Computed values

WC gives an Ag substitutional on Mn (7-fold site) in manganese(II) selenide (Pmm2, no. 25) (1 in every 12 substituted) (remark: doubtful: the moment doesn't fit the electron count, so bands are partly filled on this k-mesh) a total magnetization of the cell of 4.457 Bohr magnetons and a largest local spin magnetic moment μ_spin of 3.975 Bohr magnetons.
r²SCAN gives Rh substituting for Ni in Rb3NiO2 (P42/mnm) (1 in 4) (remark: doubtful: two programs disagree under PBEsol) a total magnetization of the cell of 5 Bohr magnetons and a largest local spin magnetic moment μ_spin of 1.173 Bohr magnetons.
BEEF-vdW predicts that a neutral vacant F site in TlNiGaF6 (P312, no. 149) (simulation box of 27 atoms) has a total magnetization of the cell of 5 Bohr magnetons and a largest local spin magnetic moment μ_spin of 1.691 Bohr magnetons.
r²SCAN+rVV10 predicts that a neutral Cl interstitial in WCl4 (C2/m) (40-atom cell) has a total magnetization of the cell of 1 Bohr magnetons and a largest local spin magnetic moment μ_spin of 0.276 Bohr magnetons.
r²SCAN predicts that an As substitutional on O in zinc peroxide (Pa-3, no. 205) (1 in every 32 substituted) has a total magnetization of the cell of 1 Bohr magnetons and a largest local spin magnetic moment μ_spin of 0.116 Bohr magnetons.
HSE06 gives a Mo substitutional on Al (12-fold site) in Fe5Al8 (I-43m, no. 217) (1 in every 16 substituted) (remark: doubtful) a total magnetization of the cell of 22.28 Bohr magnetons.
mTASK gives a neutral vacant Cl site in RbScGeCl6 (P312, no. 149) (simulation box of 27 atoms) a total magnetization of the cell of 1 Bohr magnetons and a largest local spin magnetic moment μ_spin of 0.356 Bohr magnetons.
TASK predicts that a Lu substitutional on Mg in magnesium aluminum oxide spinel (Fd-3m, no. 227) (1 in every 8 substituted) (remark: doubtful) has a total magnetization of the cell of 0.394 Bohr magnetons and a largest local spin magnetic moment μ_spin of 0.030 Bohr magnetons.